Formula; System; Functional; Remark; Arrhenius activation energy of the reaction from the adsorbed state (250 °C) [eV]; Log10 of the rate constant of the reaction from the adsorbed state in s⁻¹ (250 °C); Log10 of the reverse rate constant in s⁻¹ (250 °C); Arrhenius activation energy of desorption of the gaseous product (250 °C) [eV]; Log10 of the rate constant of desorption of the gaseous product in s⁻¹ (250 °C); Log10 of the reaction probability per collision (250 °C)
amorphous SiO2 film surface with an areal OH density of 4.1/nm²; "reaction O-H* + Hf(NMe2)4 → O-Hf(NMe2)3* + HNMe2 (Hf(NMe2)4 = tetrakis(dimethylamido)hafnium) at a full inhibitor layer of trimethoxy(propyl)silane (bound by Si(nPr)(OMe)3 + H* → SiC5H13O2* + CH4O; 2.8 per nm²), less one molecule per cell,, 1.45 nm² slab cell, gas phase at 10 Pa"; transition-state theory on optB88-vdW//r2SCAN+rVV10; "not checked against measurements; one patch of a glass that a learned potential made; the slab has a lower form; with estimated vibrations"; 0.02; 10.8; 4.2; 0.72; 8.9; 0.0